We ran RPBE on Re diffusion along the Σ11 (113)[1-10] symmetric tilt grain boundary in fcc Ir (remark: the same calculation in r2SCAN missed its lab check; not relaxed in its magnetic state) and found that its E_seg relative to the most stable bulk Ir site (negative = bound) is -0.05 eV.